* C2/m TaAs2(20-1)/P42/mnm FeF2(110) contact: r2SCAN+rVV10 with HSE06 band edges (remark: this method failed a lab check: a barrier's change between two metals on one substrate) Schottky barrier to the conduction band 2.25 eV, Schottky barrier to the valence band 1.46 eV
* Pnma YCuS2(101)/P4/nmm LaOF(101) heterostructure: r2SCAN+rVV10 with HSE06 band edges VBO (YCuS2 relative to LaOF) 2.10 eV, CBO (YCuS2 relative to LaOF) -1.64 eV